According to HSE06 on r2SCAN geometries, a Zn atom (with a share of the trapped electrons; neighbours O at 1.95, 2.00 and 2.09 Å; nearest metal Zn at 2.59 Å; 4.69 Å from the defect) at interstitial H (charge -1; as a hydroxyl; nearest metals Zn at 2.3 Å, Zn at 2.5 Å, Zn at 2.5 Å, Zn at 2.6 Å and Ga at 2.9 Å) in In-Ga-Zn oxide (amorphous, 1:1:4 metal atomic ratio) (remark: such values missed their lab check; a learned potential made the glass; it may ionize in a larger cell; metals trap two of the electrons, and in HSE06 such forms are almost never as stable as charge +1; includes a lasting rearrangement of the glass) has a quadrupole coupling C_Q of ⁶⁷Zn of 21.0 MHz and a field-gradient asymmetry η of 0.73.
At the r2SCAN meta-GGA level, a Zn atom (bonded to 4 O at 1.93 to 2.05 Å) in amorphous In-Ga-Zn oxide (In:Ga:Zn = 1:3:6) (defect-free, quenched sample 5) (remark: such values missed their lab check; a learned potential made the glass) shows a quadrupole coupling C_Q of ⁶⁷Zn of -16.2 MHz and a field-gradient asymmetry η of 0.69.
At the HSE06 on r2SCAN geometries level, a Zn atom (bonded to 5 O; 3.91 Å from the defect) at an O vacancy holding two H (charge +2; as one H on metal and a hydroxyl; the missing O was bonded to 1 Ga and 3 Zn; nearest metals Ga at 1.7 Å, Zn at 2.3 Å, Zn at 2.8 Å, Zn at 3.0 Å and Zn at 3.4 Å) in amorphous GaZnO_x (Ga/Zn = 1/2) (remark: such values missed their lab check; a learned potential made the glass) shows a quadrupole coupling C_Q of ⁶⁷Zn of -23.8 MHz.
At the HSE06 on r2SCAN geometries level, a Zn atom (with a share of the trapped electrons; neighbours O at 1.98, 2.02 and 2.10 Å; nearest metal In at 2.72 Å; 4.08 Å from the defect) at interstitial H (charge -1; as a hydroxyl; nearest metals Zn at 2.5 Å, Zn at 2.6 Å, Zn at 2.7 Å, In at 2.9 Å and Zn at 3.2 Å) in amorphous InZnO_x (In/Zn = 1/1) (remark: such values missed their lab check; a learned potential made the glass; it may ionize in a larger cell; metals trap two of the electrons, and in HSE06 such forms are almost never as stable as charge +1) shows a quadrupole coupling C_Q of ⁶⁷Zn of 16.4 MHz and a field-gradient asymmetry η of 0.24.
According to r2SCAN meta-GGA, a Zn atom (bonded to 4 O; 2.61 Å from the defect) at an O vacancy (charge +2; the missing O was bonded to 2 In and 1 Zn; nearest metals In at 2.3 Å, Zn at 2.6 Å, Zn at 2.8 Å, In at 2.9 Å and Zn at 3.2 Å) in In-Ga-Zn oxide (amorphous, 2:1:2 metal atomic ratio) (remark: such values missed their lab check; a learned potential made the glass; the sign means little, as η is near 1) has a quadrupole coupling C_Q of ⁶⁷Zn of 18.7 MHz and a field-gradient asymmetry η of 0.98.
At the LAK on r2SCAN geometries level, a Zn atom (bonded to 4 O; 3.96 Å from the defect) at an O vacancy holding two H (charge 0; as two H on metals; the missing O was bonded to 4 Zn; nearest metals Zn at 1.6 Å, Zn at 2.1 Å, Zn at 2.1 Å, Zn at 2.7 Å and Zn at 3.5 Å) in amorphous GaZnO_x (Ga/Zn = 1/5) (remark: such values missed their lab check; a learned potential made the glass; includes a lasting rearrangement of the glass) shows a quadrupole coupling C_Q of ⁶⁷Zn of 24.2 MHz.
According to LAK on r2SCAN geometries, a Zn atom (bonded to 4 O; 2.68 Å from the defect) at an O vacancy (charge 0; the missing O was bonded to 3 In and 1 Zn; nearest metals In at 1.6 Å, In at 2.1 Å, In at 2.4 Å, Zn at 2.7 Å and In at 3.7 Å) in amorphous InZnO_x (In/Zn = 2/1) (remark: such values missed their lab check; a learned potential made the glass; it may ionize in a larger cell) has a quadrupole coupling C_Q of ⁶⁷Zn of 36.1 MHz.
At the r2SCAN meta-GGA level, a Zn atom (bonded to 4 O; 2.82 Å from the defect) at interstitial H (charge -1; as H on metal; nearest metals Ga at 1.7 Å, In at 1.9 Å, Zn at 2.8 Å, Zn at 2.9 Å and Zn at 3.2 Å) in amorphous In-Ga-Zn oxide (In:Ga:Zn = 1:1:2) (remark: such values missed their lab check; a learned potential made the glass; usually not the lowest form at this charge) shows a quadrupole coupling C_Q of ⁶⁷Zn of -18.3 MHz and a field-gradient asymmetry η of 0.81.
According to HSE06 on r2SCAN geometries, a Zn atom (bonded to 4 O at 1.91 to 2.00 Å) in amorphous InZnO_x (In/Zn = 1/3) (defect-free, quenched sample 7) (remark: such values missed their lab check; a learned potential made the glass) has a quadrupole coupling C_Q of ⁶⁷Zn of -16.0 MHz.
At the HSE06 on r2SCAN geometries level, a Zn atom (bonded to 4 O; 3.24 Å from the defect) at an O vacancy holding one H (charge +1; as H on metal; the missing O was bonded to 4 Zn; nearest metals Zn at 1.9 Å, Zn at 2.0 Å, Zn at 2.0 Å, Zn at 2.6 Å and In at 3.0 Å) in amorphous InZnO_x (In/Zn = 1/5) (remark: such values missed their lab check; a learned potential made the glass; the sign means little, as η is near 1) shows a quadrupole coupling C_Q of ⁶⁷Zn of -16.3 MHz.
According to HSE06 on r2SCAN geometries, a Zn atom (bonded to 4 O; 2.47 Å from the defect) at interstitial H (charge +1; as a hydroxyl; nearest metals Zn at 2.5 Å, Zn at 2.5 Å, Zn at 2.5 Å, Zn at 2.6 Å and Zn at 2.8 Å) in In-Ga-Zn oxide (amorphous, 5:1:6 metal atomic ratio) (remark: such values missed their lab check; a learned potential made the glass; includes a lasting rearrangement of the glass) has a quadrupole coupling C_Q of ⁶⁷Zn of 18.6 MHz.
At the HSE06 on r2SCAN geometries level, a Zn atom (bonded to 5 O; 2.63 Å from the defect) at an O vacancy holding one H (charge -1; as H on metal; the missing O was bonded to 4 In; nearest metals In at 2.0 Å, In at 2.4 Å, Zn at 2.6 Å, In at 2.8 Å and In at 2.8 Å) in In-Ga-Zn oxide (amorphous, 10:1:1 metal atomic ratio) (remark: such values missed their lab check; a learned potential made the glass; it may ionize in a larger cell; metals trap two of the electrons, and in HSE06 such forms are almost never as stable as charge +1; includes a lasting rearrangement of the glass) shows a quadrupole coupling C_Q of ⁶⁷Zn of 16.7 MHz.
According to r2SCAN meta-GGA, a Zn atom (bonded to 5 O; 3.29 Å from the defect) at an O vacancy with one H 2.2 Å away (charge -1; as H on metal; the missing O was bonded to 2 In and 1 Zn; the metals nearest to the vacant site are In at 1.6 Å, Zn at 1.7 Å, In at 2.4 Å, Ga at 3.3 Å and In at 3.5 Å) in In-Ga-Zn oxide (amorphous, 3:1:1 metal atomic ratio) (remark: such values missed their lab check; a learned potential made the glass; it may ionize in a larger cell; metals trap two of the electrons, and in HSE06 such forms are almost never as stable as charge +1) has a quadrupole coupling C_Q of ⁶⁷Zn of 18.6 MHz and a field-gradient asymmetry η of 0.42.
According to r2SCAN meta-GGA, a Zn atom (bonded to 4 O; 2.44 Å from the defect) at an O vacancy (charge +2; the missing O was bonded to 1 Ga and 3 Zn; nearest metals Ga at 2.1 Å, Zn at 2.2 Å, Zn at 2.3 Å, Zn at 2.4 Å and Zn at 3.7 Å) in amorphous GaZnO_x (Ga/Zn = 1/1) (remark: such values missed their lab check; a learned potential made the glass) has a quadrupole coupling C_Q of ⁶⁷Zn of 44.2 MHz and a field-gradient asymmetry η of 0.49.
At the HSE06 on r2SCAN geometries level, a Zn atom (bonded to 5 O; 3.75 Å from the defect) at an O vacancy with one H 2.3 Å away (charge -1; as H on metal; the missing O was bonded to 3 In and 1 Ga; the metals nearest to the vacant site are In at 1.9 Å, In at 1.9 Å, Ga at 2.1 Å, In at 2.6 Å and Ga at 3.6 Å) in amorphous InGaZnO4 (remark: such values missed their lab check; a learned potential made the glass; it may ionize in a larger cell; metals trap two of the electrons, and in HSE06 such forms are almost never as stable as charge +1) shows a quadrupole coupling C_Q of ⁶⁷Zn of -17.2 MHz.
At the HSE06 on r2SCAN geometries level, a Zn atom (bonded to 4 O; 2.69 Å from the defect) at an O vacancy holding two H (charge +2; as one H on metal and a hydroxyl; the missing O was bonded to 2 Ga and 2 Zn; nearest metals Ga at 1.9 Å, Zn at 1.9 Å, Ga at 2.4 Å, Zn at 2.5 Å and Zn at 3.3 Å) in amorphous GaZnO_x (Ga/Zn = 2/1) (remark: such values missed their lab check; a learned potential made the glass) shows a quadrupole coupling C_Q of ⁶⁷Zn of 14.4 MHz.